First-principles data

Crystal; Symmetry; System; Functional; Result
Sr2Bi2O5; Pnma, No. 62; temperature: 300; r2SCAN; lattice contribution to the c-axis thermal conductivity at 300 K from Boltzmann transport theory at the r2SCAN level 3.25 W m-1 K-1
InAlSb2; R3m, No. 160; temperature: 300; r2SCAN+rVV10; lattice contribution to the c-axis thermal conductivity at 300 K from Boltzmann transport theory at the r2SCAN level 13.18 W m-1 K-1
KZnAs; P-6m2, No. 187; -; r2SCAN+rVV10; "theoretical density 3.84 g/cc; energy relative to competing phases 10 meV/atom; cohesion energy 2.47 eV atom⁻¹"
La2P3N7; P-421m, No. 113; -; r2SCAN; "shear modulus 108 GPa; elastic modulus 270 GPa"
Pb4CuSe4Cl; P3m1, No. 156; wavelength: 248; HSE06 with independent particles; "HSE06 absorption coefficient at 248 nm 126.89 per μm; HSE06 high-frequency dielectric constant in the independent-particle approximation 11.80"
LiB2C2; P-3m1, No. 164; -; r2SCAN; volume per atom 8.5 Å³/atom
YPtCu; Pnma, No. 62; -; MS2; formation energy -0.77 eV atom⁻¹
Bi2Ti2O7; P31, No. 144; -; r2SCAN with spin-orbit coupling; "valence-band-edge spin splitting calculated with r²SCAN 14 meV; r²SCAN spin-splitting energy ΔE at the CBM 39 meV; linear-in-k spin-splitting parameter of the conduction band edge from r²SCAN 0.30 eV Å; relative weight of the Rashba component in the r2SCAN conduction-band-edge spin texture 64 %; proportion of conduction band edge spin polarization along one axis, r2SCAN meta-GGA 97 %"
BaLaInSe4; P21, No. 4; -; r2SCAN+rVV10; calculated band-gap energy 1.92 eV
TiNbO4; Pc, No. 7; -; r2SCAN+U; compression modulus 194 GPa
BeVF4; Cmcm, No. 63; (010) facet; r2SCAN+rVV10; γ_surf 0.79 J m-2
Co3BeSi4; C2/m, No. 12; -; r2SCAN with the coupling to phonons; electronic specific heat coefficient γ calculated with r2SCAN 13.24 mJ/(mol K²)
Nb3Cu; Pm-3n, No. 223; -; r2SCAN; "shear modulus 72 GPa; elastic modulus 190 GPa"
FeAl2N3; I-4m2, No. 119; (100) facet; r2SCAN; valence band maximum below the vacuum level 4.68 eV
TlBiS2; R-3m, No. 166; (0001) facet; r2SCAN+rVV10; γ_surf 0.34 J m-2
Na3Ba2NbP4; Cmc21, No. 36; -; HSE06; calculated band-gap energy 1.64 eV
Be4SiP4; P-43m, No. 215; (221) facet; r2SCAN; γ_surf 0.88 J m-2
Cu(BF4)F; C2/c; -; r2SCAN+U+rVV10; volume per atom 11.7 Å³/atom
PbYBi3Si3O13; P63, No. 173; temperature: 300, mass of: Y, mass: 175.0; Boltzmann equation in r2SCAN, with Y's mass set to 175; "coherence fraction κC/(κP + κC) at 300 K from r2SCAN BTE calculations with one element's mass modified 55.29 %; Γ_4ph/Γ_total of heat-carrying phonons at 300 K (r2SCAN, BTE, mass of one element changed) 17.2 %; mean free path above which phonons carry half of the heat at 300 K (Boltzmann transport equation, r²SCAN, altered mass for one element) 15.8 nm; κL along a at 300 K (BTE, r2SCAN, one element's mass modified) 0.99 W m-1 K-1; r2SCAN lattice thermal conductivity κ_lat in the b direction at 300 K from the Boltzmann transport equation with one element's mass altered 0.99 W m-1 K-1; c-axis lattice thermal conductivity at 300 K from the Boltzmann transport equation in r2SCAN with the atomic mass of one element altered 1.02 W m-1 K-1"
ZnGa2SnP4; I-4, No. 82; temperature: 300, grain: 20; Boltzmann equation in r2SCAN; "lattice thermal conductivity (κxx + κyy + κzz)/3 at 300 K (r2SCAN, BTE) 47.89 W m-1 K-1; lowest directional κL at 300 K (r2SCAN, phonon BTE) 46.84 W m-1 K-1; max-to-min anisotropy ratio of the phonon thermal conductivity at 300 K from r²SCAN BTE calculations 1.03; mean phonon Γ/ω at 300 K (r2SCAN BTE) 0.46 %; fractional contribution of intermode tunnelling to κph at T = 300 K from the phonon Boltzmann equation in r2SCAN 0.16 %; average lattice thermal conductivity at 300 K for a grain size of 20 nm (r2SCAN) 4.5 W m-1 K-1"
IrSbS3; Pnma, No. 62; temperature: 600, bands: hse06, carriers: electrons, doping: 19; AMSET without the carriers' screening of phonons (r2SCAN's bands fitted to HSE06's, with spin-orbit coupling); "thermoelectric power from AMSET for 10¹⁹ electrons/cm³ at 600 K -434 μV/K; AMSET power factor at 600 K and optimal electron doping 13.6 μW/(cm K²); n-type PF_max at 600 K (AMSET, best axis) 20.3 μW/(cm K²); AMSET n-type PF_best/PF_worst at 600 K and the optimal doping for the best axis 6.5; peak dimensionless figure of merit for electron carriers at 600 K with an assumed phonon thermal conductivity κph 0.59"
La6Mg2P3S4; R-3m, No. 166; -; r2SCAN+rVV10; volume per atom 24.5 Å³/atom
Cu2HgSiTe4; I-4; -; r2SCAN; net magnetic moment μ 0.00 μB per atom
Heusler Ru2TiAl; -; -; r2SCAN; "ratio of the second-largest to the largest principal plasma energy 1; solar absorptivity of a planar surface 48 %; daylight transmittance at a film thickness of 10 nm 19 %; −ε1/ε2 at 633 nm 0.00; reflectance at 633 nm 48 %; 633 nm reflectivity contrast between light polarizations 0 points"
Sb4Te5; P-3m1, No. 164; -; vdW-DF-cx; formation energy -0.04 eV atom⁻¹
CdP4; P21/c, No. 14; temperature: 300; Boltzmann equation in PET-MAD, on a structure that the potential relaxed and DFT didn't; "orientationally averaged κph at T = 300 K from the BTE with MLIP force constants 1.19 W m-1 K-1; κph at 300 K along the most thermally conductive direction, from the BTE using a machine learning potential (MLP) 1.50 W m-1 K-1; smallest principal value of the MLIP-based BTE lattice thermal conductivity tensor at 300 K 0.84 W m-1 K-1; highest-to-lowest directional ratio of lattice thermal conductivity κl at 300 K obtained by solving the BTE with a machine learning potential (MLP) 1.78; orientation-averaged phonon thermal conductivity at 300 K excluding phonon-isotope scattering (BTE with MLIP force constants) 1.20 W m-1 K-1; average phonon linewidth-to-frequency ratio at 300 K from the Boltzmann transport equation with a machine-learned interatomic potential 3.86 %"
CsCuPTeSe2; P21/c, No. 14; temperature: 300; HSE06; lattice thermal cond. κ_latt ∥ c (T = 300 K, HSE06, Boltzmann eq.) 0.13 W m-1 K-1
FeCo14Ge; P4/mmm; -; r2SCAN; "reflectance at 555 nm 65 %; 555 nm reflectivity contrast between light polarizations 2 points"
Ti3WC4; I4/mmm, No. 139; -; r2SCAN; volume per atom 10.1 Å³/atom
CdCN2; R-3m, No. 166; -; HSE06; calculated band-gap energy 3.65 eV
ZnGaAsS; Pmm2; wavelength: 530, thickness: 600, diameter: 10, bias: 0.5, gap: HSE06, bands: semilocal; AMSET (on r2SCAN's bands); "μe in the photodiode 860.2 cm²/Vs; mobility μp of holes in the photodiode material 252.1 cm²/Vs"
HgSbTeO6; P312; -; r2SCAN+rVV10; volume per atom 13.8 Å³/atom